Relaxed structures from a DFT study of a Si vacancy near the interface of SiO2 on Si(111)

They can include metastable forms and reference structures, such as a clean host or a free molecule. Learned potentials proposed many of the starting structures, and made any amorphous part.

A periodic cell (H6O85Si181, charge +1, net moment 1 μB), relaxed in HSE06:
272
Lattice="11.5491 0 0 0 13.3358 0 -0.2515 0.7446 30.4363" pbc="T T T"
Si 0.173 0.451 0.255
Si 9.57 3.606 0.543
Si 7.746 13.229 0.633
Si 2.006 3.538 0.746
Si 3.766 6.884 0.71
Si 11.508 7.023 0.734
Si 1.8 10.278 0.683
Si 5.505 10.312 0.679
Si 9.346 10.512 0.651
Si 3.841 0.431 0.783
Si 5.793 3.47 0.842
Si 7.603 6.843 0.83
O 8.924 12.095 1.047
Si 11.515 2.504 1.344
Si 7.501 9.173 1.325
Si 1.878 12.541 1.32
Si 7.794 2.264 1.4
Si 1.852 5.804 1.485
Si 9.597 5.806 1.467
Si 3.684 9.109 1.491
Si 11.34 9.335 1.465
Si 5.69 12.485 1.497
Si 5.683 5.736 1.558
Si 3.85 2.529 1.772
Si 11.508 2.475 3.74
Si 7.591 9.122 3.722
Si 1.848 12.529 3.718
Si 7.648 2.445 3.772
Si 1.866 5.777 3.838
Si 9.58 5.791 3.815
Si 3.75 9.136 3.832
Si 11.443 9.132 3.806
Si 5.665 12.504 3.841
Si 5.682 5.8 3.886
Si 3.803 2.493 4.051
Si 9.538 12.465 4.264
Si 1.834 1.36 4.641
Si 9.579 1.421 4.615
Si 7.64 4.681 4.578
Si 11.484 4.675 4.611
Si 1.825 8.014 4.593
Si 5.685 8.039 4.611
Si 9.513 8.028 4.582
Si -0.013 11.345 4.592
Si 7.548 11.313 4.601
Si 3.732 11.373 4.588
Si 5.747 1.358 4.678
Si 3.772 4.724 4.724
Si 7.632 4.692 6.939
Si 1.834 8.018 6.947
Si 1.834 1.353 6.998
Si 5.722 1.355 7.015
Si 9.561 1.354 7.004
Si 3.773 4.71 7.045
Si 11.483 4.684 6.964
Si 5.697 8.036 6.967
Si 9.531 8.022 6.951
Si 3.751 11.375 6.957
Si 7.627 11.354 6.989
Si 11.463 11.375 6.985
Si 9.548 3.597 7.746
Si 11.463 6.913 7.74
Si 1.837 10.233 7.741
Si 7.634 0.235 7.774
Si 11.469 0.243 7.798
Si 3.773 0.251 7.776
Si 1.843 3.58 7.778
Si 5.718 3.59 7.759
Si 3.765 6.939 7.77
Si 7.611 6.913 7.757
Si 9.548 10.238 7.759
Si 5.674 10.255 7.751
Si 3.773 0.252 10.142
Si 1.847 3.581 10.125
Si 5.727 3.586 10.101
Si 9.549 3.587 10.098
Si -0.068 6.916 10.103
Si 3.773 6.923 10.115
Si 7.616 6.916 10.124
Si 1.822 10.233 10.099
Si 5.698 10.261 10.115
Si 9.552 10.251 10.129
Si 7.63 13.566 10.126
Si 11.453 13.57 10.154
Si 3.796 2.502 10.88
Si 7.641 2.455 10.883
Si 11.457 2.474 10.884
Si 1.856 5.804 10.906
Si 5.685 5.795 10.906
Si 9.556 5.815 10.88
Si 3.76 9.145 10.873
Si 7.623 9.147 10.903
Si 11.456 9.121 10.937
Si 1.838 12.445 10.884
Si 5.7 12.471 10.927
Si 9.525 12.461 10.958
Si 7.658 2.448 13.231
Si -0.087 2.473 13.225
Si 3.812 2.528 13.226
Si 9.578 5.816 13.229
Si 3.758 9.144 13.215
Si 1.827 12.427 13.228
Si 1.873 5.803 13.269
Si 5.682 5.781 13.266
Si -0.105 9.114 13.316
Si 7.633 9.151 13.268
Si 5.7 12.473 13.294
Si 9.499 12.47 13.331
Si 1.881 1.356 13.828
Si 7.658 4.681 13.933
Si 5.689 8.028 13.944
Si 5.709 1.389 14.013
Si -0.058 4.688 14.021
Si 1.862 8.022 14.049
Si 3.762 11.345 14.027
Si 9.567 1.372 14.109
Si 9.503 7.997 14.128
Si 11.425 11.353 14.06
Si 3.763 4.713 14.177
Si 7.582 11.337 14.175
Si 1.923 1.331 16.11
Si 7.69 4.643 16.248
Si 5.685 8.024 16.262
Si 5.706 1.401 16.356
Si -0.019 4.697 16.369
Si 1.874 8.029 16.405
Si 3.729 11.333 16.375
Si 11.365 11.346 16.417
Si 9.599 1.393 16.5
Si 9.466 7.93 16.527
Si 3.767 4.719 16.623
Si 7.536 11.314 16.593
Si 0.063 13.606 17.049
Si 3.789 13.575 17.024
Si 1.815 3.429 17.148
Si 1.755 10.267 17.103
Si 5.795 3.629 17.155
Si 9.616 3.664 17.233
Si 7.438 6.769 17.163
Si -0.045 6.914 17.162
Si 7.599 13.625 17.151
Si 3.843 7.037 17.305
Si 5.546 10.137 17.271
Si 9.477 10.153 17.3
H 3.726 13.629 18.503
O 0.545 13.769 18.623
O 1.544 2.958 18.721
O 6.905 6.44 18.712
O 1.638 10.316 18.733
O 7.408 0.501 18.772
O 6.128 3.86 18.761
O 9.742 3.897 18.867
O 4.127 7.427 18.905
O 5.239 9.828 18.88
O 9.532 9.963 18.946
Si 1.181 1.607 19.542
Si 0.162 6.822 19.493
Si 6.563 5.145 19.658
H 1.204 5.844 19.881
Si 4.532 8.711 19.852
O 10.249 6.269 20.022
O 0.591 8.289 20.087
O 7.934 11.656 20.094
Si 7.995 13.262 20.145
Si 9.535 4.812 20.203
Si 1.606 9.562 20.155
O 2.488 1.052 20.308
O 9.514 13.749 20.327
Si 8.886 10.382 20.368
O 7.942 4.875 20.453
O 3.137 9.188 20.512
O 0.076 1.901 20.675
O 5.326 5.334 20.699
O 7.989 9.225 21.038
O 5.534 8.464 21.123
O 1.097 10.629 21.247
Si 10.605 0.885 21.409
O 10.036 10.738 21.422
O 7.16 13.814 21.373
O 10.175 4.172 21.522
O 4.713 1.343 21.572
Si 3.12 1.448 21.732
O -0.159 12.914 21.934
Si 6.721 9.119 22.038
Si -0.138 11.302 22.022
O 2.727 2.974 22.119
Si 5.211 5.482 22.309
Si 6.001 0.851 22.389
O 1.464 6.982 22.546
O 9.959 1.775 22.603
O 6.295 10.566 22.619
O 6.677 6.035 22.685
O 3.979 6.436 22.786
Si 10.442 3.314 22.85
H 0.676 7.386 22.907
O 2.559 13.817 22.92
O 5.12 4.094 23.136
O 0.431 3.284 23.241
O 5.574 12.932 23.275
O 6.572 1.968 23.386
O 7.153 8.354 23.419
Si 1.993 3.401 23.503
Si 2.558 6.399 23.586
O -0.038 10.889 23.568
Si 6.026 11.527 23.879
O 2.338 4.867 23.995
Si 7.075 6.852 24.003
O 9.751 4.009 24.117
Si 6.023 3.247 24.17
Si 2.296 0.784 24.502
O 2.442 2.379 24.676
O 8.457 6.288 24.66
O 7.287 4.005 24.797
O 4.801 11.037 24.806
O 2.266 10.991 24.919
O 7.315 11.722 24.855
O 5.841 6.603 25.043
O 2.36 7.167 25.012
Si 0.698 10.645 24.968
O 0.799 13.742 24.952
Si 8.696 4.72 25.072
H 9.906 13.368 25.238
O 0.606 9.081 25.304
O 5.112 2.844 25.439
O 3.38 13.297 25.377
Si 3.545 11.699 25.574
Si 11.186 13.144 25.907
Si 1.472 7.974 26.09
O -0.005 11.569 26.09
Si 7.503 11.973 26.441
O 9.171 4.566 26.619
Si 5.783 6.304 26.631
O 7.468 13.544 26.814
O 8.905 11.315 26.911
Si 5.205 3.302 26.979
O 0.327 7.208 26.971
O 5.926 4.754 27.057
O 7.045 7.149 27.138
O 4.394 6.801 27.249
O 2.488 8.591 27.19
O 3.731 11.436 27.165
O 6.336 11.26 27.271
O 11.133 13.815 27.387
O 3.751 3.422 27.639
O 6.009 2.187 27.822
O 8.581 2.321 27.837
Si 9.468 3.653 27.922
O 10.612 9.455 27.866
Si 7.349 1.319 27.974
O 1.688 1.868 27.974
O 10.986 3.099 27.977
Si 3.773 8.066 28.013
Si 4.983 10.836 27.997
O 9.466 7.111 28.087
Si 10.897 7.859 28.086
O 4.881 9.231 28.06
Si 9.281 10.341 28.135
Si 0.128 1.667 28.333
Si 7.971 7.681 28.307
O 8.067 9.292 28.36
Si 2.81 2.74 28.734
O 9.186 4.42 29.329
O 7.396 13.966 29.442
O 3.392 7.632 29.512
O 9.397 11.238 29.481
O 5.017 11.37 29.515
O 3.632 1.671 29.647
O 2.108 3.931 29.603
O -0.009 7.678 29.553
H 1.553 10.945 29.63
O 7.273 7.212 29.669
H 5.364 4.249 29.804

A periodic cell (H6O85Si181), relaxed in HSE06:
272
Lattice="11.5491 0 0 0 13.3358 0 -0.2515 0.7446 30.4363" pbc="T T T"
Si 9.475 10.297 0.248
Si 9.788 3.474 0.592
Si 2.114 3.494 0.736
Si 0.092 7.069 0.657
Si 5.64 10.434 0.694
Si 1.769 10.703 0.742
Si 7.763 6.99 0.778
Si 3.791 7.111 0.76
Si 3.95 0.505 0.943
Si 5.902 3.673 0.875
Si 11.44 9.386 1.332
Si 1.939 5.828 1.442
Si 9.746 5.815 1.401
Si 7.629 9.308 1.394
Si 0.256 2.228 1.476
Si 5.784 5.964 1.521
Si 3.685 9.413 1.509
Si 8.15 0.167 1.605
Si 7.865 2.533 1.626
Si 5.89 12.593 1.614
Si 1.795 13.009 1.562
Si 4.013 2.66 1.787
Si 11.414 9.353 3.71
Si 9.287 12.784 3.708
Si -0.027 2.583 3.822
Si 1.873 5.926 3.806
Si 9.614 5.938 3.775
Si 3.739 9.329 3.85
Si 7.612 9.33 3.776
Si 5.712 5.996 3.868
Si 5.628 12.606 3.939
Si 1.782 12.697 3.873
Si 7.68 2.698 3.954
Si 3.823 2.647 4.071
Si 1.791 8.194 4.535
Si 9.539 8.185 4.545
Si 11.309 11.608 4.45
Si 11.505 4.817 4.603
Si 7.655 4.923 4.642
Si 5.687 8.227 4.603
Si 1.857 1.528 4.747
Si 5.76 1.505 4.713
Si 9.569 1.553 4.697
Si 3.797 4.894 4.701
Si 3.676 11.531 4.67
Si 7.562 11.514 4.679
Si 1.818 8.165 6.906
Si 9.542 8.163 6.93
Si 11.39 11.528 6.862
Si 5.725 1.484 7.048
Si 9.563 1.5 7.035
Si 11.488 4.817 6.965
Si 3.783 4.856 7.031
Si 7.644 4.864 6.988
Si 5.694 8.184 6.967
Si 3.727 11.502 7.018
Si 7.606 11.482 7.018
Si 1.845 1.496 7.078
Si 11.465 7.048 7.731
Si 3.754 7.084 7.747
Si 1.762 10.386 7.695
Si 3.779 0.38 7.823
Si 7.641 0.363 7.803
Si 11.458 0.358 7.8
Si 1.853 3.729 7.794
Si 5.723 3.729 7.761
Si 9.554 3.732 7.765
Si 7.616 7.076 7.772
Si 5.665 10.39 7.782
Si 9.538 10.374 7.758
Si 7.629 0.335 10.145
Si 1.851 3.697 10.136
Si 5.728 3.695 10.103
Si 9.552 3.703 10.108
Si -0.069 7.026 10.098
Si 3.765 7.036 10.099
Si 7.618 7.038 10.135
Si 1.791 10.34 10.068
Si 5.684 10.359 10.135
Si 9.548 10.353 10.125
Si 11.452 0.326 10.153
Si 3.774 0.352 10.177
Si -0.089 2.57 10.877
Si 3.798 2.606 10.889
Si 7.643 2.562 10.888
Si 1.855 5.913 10.907
Si 5.68 5.906 10.896
Si 9.557 5.924 10.886
Si 11.445 9.224 10.942
Si 3.734 9.253 10.862
Si 7.621 9.256 10.917
Si 1.831 12.537 10.895
Si 5.702 12.568 10.947
Si 9.525 12.557 10.967
Si -0.081 2.543 13.218
Si 7.661 2.527 13.233
Si 3.817 2.6 13.232
Si 9.58 5.894 13.233
Si 3.745 9.216 13.207
Si 1.825 12.493 13.24
Si 1.873 5.877 13.265
Si 5.678 5.858 13.257
Si 7.633 9.222 13.274
Si 11.438 9.187 13.32
Si 5.702 12.542 13.307
Si 9.501 12.537 13.338
Si 1.885 1.425 13.832
Si 7.655 4.759 13.93
Si 5.682 8.101 13.937
Si 5.717 1.459 14.021
Si -0.055 4.755 14.016
Si 1.854 8.089 14.045
Si 3.764 11.409 14.033
Si 9.572 1.44 14.103
Si 9.5 8.065 14.14
Si 11.422 11.418 14.081
Si 3.762 4.78 14.175
Si 7.584 11.399 14.181
Si 1.93 1.365 16.113
Si 7.686 4.683 16.243
Si 5.679 8.052 16.255
Si 5.724 1.431 16.362
Si -0.017 4.73 16.364
Si 1.869 8.055 16.392
Si 3.736 11.363 16.379
Si 11.362 11.371 16.441
Si 9.61 1.423 16.491
Si 9.459 7.959 16.538
Si 3.765 4.741 16.618
Si 7.535 11.333 16.591
Si 3.801 13.607 17.02
Si 1.765 10.286 17.092
Si 0.075 13.632 17.052
Si 7.619 13.637 17.143
Si 1.807 3.457 17.161
Si 5.799 3.656 17.154
Si 9.613 3.692 17.212
Si 7.425 6.797 17.178
Si -0.048 6.942 17.167
Si 3.835 7.05 17.283
Si 5.546 10.153 17.28
Si 9.466 10.171 17.324
H 3.749 13.662 18.497
O 0.572 13.788 18.625
O 1.527 2.989 18.74
O 6.882 6.462 18.728
O 1.682 10.292 18.724
O 7.459 0.462 18.771
O 6.141 3.877 18.762
O 9.733 3.913 18.849
O 4.115 7.412 18.891
O 5.256 9.811 18.89
O 9.483 9.949 18.969
Si 1.216 1.615 19.548
Si 0.189 6.817 19.494
Si 6.572 5.154 19.67
Si 4.548 8.677 19.842
H 1.238 5.838 19.858
O 10.288 6.256 20.045
O 0.628 8.274 20.106
Si 1.644 9.546 20.144
Si 9.546 4.81 20.194
O 7.931 11.633 20.187
Si 8.034 13.24 20.151
O 2.564 1.085 20.268
O 9.566 13.696 20.324
Si 8.873 10.34 20.414
O 7.959 4.914 20.457
O 3.168 9.169 20.526
O 0.14 1.841 20.726
O 5.363 5.279 20.753
O 5.55 8.363 21.096
O 7.994 9.179 21.11
O 1.136 10.637 21.206
O 7.198 0.531 21.341
Si 10.643 0.827 21.424
O 10.063 10.666 21.433
O 10.163 4.106 21.488
O 4.757 1.419 21.616
Si 3.155 1.448 21.719
Si -0.108 11.234 22.019
O -0.16 12.846 21.979
O 2.646 2.93 22.141
Si 6.685 9.039 22.056
Si 6.059 0.873 22.386
Si 5.226 5.38 22.362
O 9.979 1.717 22.605
O 6.193 10.494 22.555
O 1.463 6.903 22.662
Si 10.37 3.281 22.844
O 6.659 5.937 22.826
O 3.994 6.342 22.806
O 2.623 13.746 22.853
H 0.756 7.411 23.063
O 5.106 3.998 23.2
O 5.628 12.917 23.22
O 0.339 3.369 23.308
O 6.682 1.963 23.39
Si 1.912 3.343 23.529
O 7.037 8.29 23.475
O 0.046 10.728 23.531
Si 2.601 6.296 23.639
Si 6.016 11.483 23.805
O 9.528 3.929 24.038
O 2.371 4.767 24.051
Si 7.003 6.805 24.128
Si 6.005 3.142 24.239
Si 2.257 0.665 24.418
O 2.293 2.256 24.661
O 8.406 6.247 24.748
O 7.353 11.578 24.718
O 0.765 13.514 24.747
O 4.827 11.043 24.791
Si 0.774 10.463 24.933
O 2.331 10.85 24.947
H 9.896 13.029 24.947
O 7.16 3.967 25.015
Si 8.62 4.664 25.121
O 2.54 7.044 25.076
O 0.719 8.884 25.218
O 5.84 6.554 25.252
O 3.324 13.23 25.349
O 5.028 2.518 25.363
Si 3.564 11.649 25.584
Si 11.146 12.915 25.691
O 0.027 11.382 26.024
Si 1.594 7.849 26.099
Si 7.559 11.936 26.279
O 7.563 13.548 26.458
O 9.267 4.528 26.601
Si 5.674 5.979 26.775
O 8.937 11.232 26.766
Si 4.894 2.87 26.936
O 5.34 4.426 27.04
O 0.48 7.017 26.957
O 11.033 13.69 27.092
O 2.573 8.568 27.165
O 6.408 11.345 27.225
O 3.799 11.459 27.176
O 8.037 8.802 27.321
O 3.382 2.717 27.489
O 7.103 6.263 27.462
O 4.472 6.77 27.473
O 10.603 9.183 27.463
Si 7.334 1.179 27.743
O 8.32 2.432 27.7
Si 9.175 9.918 27.671
O 5.848 1.824 27.753
O 10.862 2.858 27.903
Si 9.418 3.579 27.905
Si 10.968 7.687 27.992
Si 3.857 8.13 28.046
O 4.987 9.273 27.977
Si 5.081 10.881 27.986
O 9.573 6.872 28.133
Si 8.031 7.384 28.119
Si 11.267 1.349 28.32
O 1.289 1.439 28.671
Si 2.591 2.396 28.862
O 7.731 13.606 29.033
O 9.087 10.289 29.229
O 9.268 4.253 29.381
O 10.326 0.791 29.542
O 0.066 7.757 29.461
O 5.154 11.394 29.507
O 2.131 3.793 29.581
O 7.442 7.65 29.582
O 3.414 7.89 29.564
H 1.605 11.459 29.688
O 3.628 1.534 29.756
H 5.526 4.331 29.829
Si 8.954 13.408 30.13

A periodic cell (H6O85Si181, net moment 2 μB), relaxed in HSE06:
272
Lattice="11.5491 0 0 0 13.3358 0 -0.2515 0.7446 30.4363" pbc="T T T"
Si 0.161 0.446 0.261
Si 9.567 3.601 0.551
Si 9.345 10.5 0.624
Si 7.727 13.224 0.607
Si 3.768 6.888 0.724
Si 11.508 7.029 0.741
Si 1.8 10.281 0.691
Si 5.509 10.311 0.691
Si 3.835 0.429 0.789
Si 1.998 3.536 0.755
Si 5.794 3.466 0.85
Si 7.604 6.846 0.838
O 8.904 12.082 0.926
Si 7.505 9.174 1.337
Si 1.872 12.543 1.335
Si 7.794 2.254 1.403
Si 11.511 2.5 1.357
Si 1.851 5.806 1.492
Si 9.598 5.805 1.472
Si 3.684 9.114 1.504
Si 11.337 9.341 1.471
Si 5.686 12.486 1.508
Si 5.686 5.735 1.566
Si 3.848 2.529 1.777
Si 7.594 9.155 3.738
Si 1.832 12.514 3.736
Si 7.675 2.436 3.781
Si 11.485 2.47 3.756
Si 1.866 5.785 3.847
Si 9.582 5.801 3.824
Si 3.754 9.143 3.847
Si 11.449 9.165 3.816
Si 5.688 5.804 3.896
Si 5.688 12.488 3.855
Si 9.551 12.48 3.997
Si 3.804 2.488 4.058
Si 1.829 1.358 4.636
Si 9.581 1.379 4.634
Si 7.645 4.677 4.577
Si 11.485 4.675 4.611
Si 1.822 8.025 4.595
Si 5.695 8.048 4.612
Si 9.519 8.043 4.576
Si 7.604 11.348 4.611
Si 3.738 11.384 4.593
Si 11.498 11.375 4.614
Si 5.756 1.356 4.669
Si 3.775 4.723 4.722
Si 7.64 4.694 6.941
Si 9.535 8.035 6.949
Si 1.832 1.351 6.996
Si 5.732 1.353 7.01
Si 9.565 1.374 6.991
Si 3.776 4.712 7.046
Si 11.482 4.689 6.968
Si 1.839 8.029 6.952
Si 5.701 8.045 6.971
Si 7.62 11.35 6.971
Si 3.756 11.373 6.964
Si 11.484 11.37 6.973
Si 11.466 6.92 7.737
Si 7.647 0.233 7.764
Si 11.463 0.241 7.791
Si 3.777 0.255 7.769
Si 1.844 3.58 7.773
Si 5.723 3.589 7.753
Si 9.552 3.597 7.759
Si 3.769 6.942 7.766
Si 7.617 6.917 7.752
Si 1.84 10.242 7.756
Si 5.685 10.263 7.762
Si 9.553 10.254 7.751
Si 3.776 0.255 10.137
Si 1.849 3.584 10.121
Si 5.731 3.588 10.097
Si 9.552 3.599 10.104
Si -0.066 6.923 10.101
Si 3.777 6.927 10.114
Si 7.621 6.922 10.121
Si 1.833 10.233 10.107
Si 5.695 10.26 10.12
Si 9.556 10.255 10.119
Si 7.634 13.568 10.115
Si 11.455 13.573 10.145
Si -0.09 2.476 10.883
Si 3.799 2.504 10.876
Si 7.645 2.457 10.88
Si 1.858 5.807 10.903
Si 5.689 5.798 10.901
Si 9.56 5.823 10.885
Si -0.09 9.128 10.935
Si 3.764 9.146 10.885
Si 7.629 9.153 10.902
Si 1.84 12.449 10.883
Si 5.704 12.475 10.924
Si 9.528 12.465 10.954
Si -0.083 2.476 13.223
Si 3.815 2.531 13.223
Si 7.66 2.451 13.226
Si 9.581 5.824 13.232
Si 3.761 9.144 13.222
Si 1.831 12.432 13.226
Si 1.875 5.807 13.266
Si 5.686 5.785 13.262
Si -0.102 9.119 13.314
Si 7.636 9.154 13.266
Si 5.702 12.476 13.291
Si 9.503 12.473 13.327
Si 1.884 1.36 13.832
Si 7.661 4.684 13.93
Si 5.694 8.031 13.945
Si 5.713 1.393 14.014
Si -0.055 4.692 14.022
Si 3.765 11.348 14.028
Si 9.57 1.375 14.105
Si 1.862 8.025 14.052
Si 9.507 8.004 14.13
Si 11.429 11.357 14.06
Si 3.765 4.716 14.174
Si 7.585 11.341 14.173
Si 1.926 1.334 16.114
Si 7.692 4.648 16.245
Si 5.688 8.028 16.262
Si 5.71 1.404 16.357
Si -0.017 4.699 16.37
Si 1.875 8.031 16.407
Si 3.731 11.336 16.377
Si 11.368 11.35 16.417
Si 9.601 1.397 16.496
Si 9.47 7.938 16.528
Si 3.768 4.722 16.62
Si 7.538 11.317 16.591
Si 3.792 13.579 17.028
Si 1.757 10.269 17.107
Si 0.064 13.611 17.05
Si 1.816 3.433 17.152
Si 5.797 3.633 17.153
Si 9.616 3.667 17.231
Si 7.443 6.776 17.158
Si -0.044 6.916 17.165
Si 7.604 13.628 17.152
Si 3.845 7.04 17.303
Si 5.549 10.141 17.271
Si 9.48 10.159 17.303
H 3.733 13.63 18.507
O 0.538 13.774 18.629
O 1.546 2.962 18.728
O 6.912 6.45 18.71
O 1.637 10.314 18.739
O 7.419 0.503 18.776
O 6.13 3.867 18.761
O 9.739 3.899 18.869
O 4.128 7.43 18.906
O 5.243 9.831 18.884
O 9.534 9.972 18.952
Si 1.181 1.609 19.545
Si 0.166 6.819 19.495
Si 6.565 5.155 19.651
H 1.21 5.841 19.879
Si 4.535 8.712 19.85
O 10.255 6.266 20.032
O 0.598 8.283 20.098
O 7.938 11.662 20.112
Si 9.533 4.811 20.203
Si 1.609 9.559 20.158
Si 7.999 13.269 20.152
O 2.489 1.049 20.31
O 9.516 13.757 20.345
Si 8.889 10.384 20.374
O 7.939 4.884 20.453
O 3.141 9.188 20.516
O 0.085 1.901 20.687
O 5.326 5.353 20.687
O 7.99 9.227 21.042
O 5.537 8.461 21.122
O 1.101 10.624 21.254
Si 10.615 0.885 21.421
O 10.04 10.733 21.431
O 7.158 13.824 21.375
O 10.16 4.162 21.523
O 4.708 1.342 21.576
Si 3.115 1.442 21.737
O -0.154 12.908 21.939
Si 6.72 9.12 22.038
Si -0.134 11.297 22.031
O 2.719 2.964 22.13
Si 5.211 5.493 22.296
Si 5.997 0.852 22.392
O 9.982 1.772 22.624
O 1.445 6.932 22.56
O 6.287 10.567 22.613
O 6.673 6.049 22.682
O 3.975 6.44 22.779
Si 10.44 3.321 22.858
H 0.67 7.355 22.928
O 2.554 13.807 22.921
O 5.126 4.094 23.102
O 0.43 3.334 23.245
O 5.572 12.93 23.273
O 6.565 1.968 23.392
O 7.15 8.36 23.424
Si 1.993 3.399 23.515
Si 2.563 6.384 23.595
O -0.035 10.883 23.576
Si 6.022 11.524 23.877
O 2.381 4.852 24.019
Si 7.067 6.857 24.007
O 9.733 4.007 24.119
Si 6.01 3.255 24.159
Si 2.283 0.768 24.503
O 2.415 2.363 24.682
O 8.449 6.288 24.66
O 7.271 4.011 24.795
O 4.798 11.033 24.802
O 7.314 11.714 24.846
O 2.267 10.979 24.927
O 0.788 13.718 24.946
O 5.831 6.608 25.043
O 2.365 7.163 25.013
Si 0.699 10.633 24.978
Si 8.682 4.72 25.078
H 9.902 13.348 25.246
O 0.608 9.066 25.303
O 5.069 2.869 25.408
O 3.373 13.289 25.376
Si 3.545 11.691 25.58
Si 11.181 13.129 25.919
Si 1.475 7.963 26.096
O -0.003 11.554 26.1
Si 7.507 11.97 26.433
O 9.159 4.566 26.62
Si 5.774 6.295 26.632
O 7.479 13.543 26.792
O 8.909 11.304 26.89
Si 5.17 3.299 26.958
O 5.904 4.742 27.043
O 0.335 7.186 26.972
O 7.052 7.111 27.139
O 2.488 8.587 27.193
O 3.737 11.435 27.168
O 4.389 6.799 27.253
O 6.337 11.267 27.266
O 11.133 13.805 27.391
O 3.725 3.422 27.632
O 5.975 2.165 27.763
O 8.547 2.333 27.828
O 10.611 9.427 27.821
Si 9.454 3.649 27.927
Si 7.323 1.319 27.951
O 1.678 1.87 27.969
O 10.966 3.083 27.965
Si 3.776 8.068 28.02
O 4.889 9.228 28.039
Si 4.991 10.834 28.002
O 9.47 7.088 28.09
Si 10.899 7.84 28.085
Si 9.285 10.315 28.105
Si 0.121 1.661 28.347
Si 7.974 7.661 28.305
O 8.064 9.271 28.309
Si 2.795 2.739 28.74
O 9.183 4.416 29.331
O 7.333 13.977 29.414
O 3.4 7.644 29.519
O 9.414 11.19 29.454
O 5.024 11.357 29.519
O 3.623 1.672 29.647
O 2.096 3.931 29.606
O -0.011 7.685 29.553
H 1.564 10.946 29.637
O 7.274 7.219 29.672
H 5.363 4.249 29.81
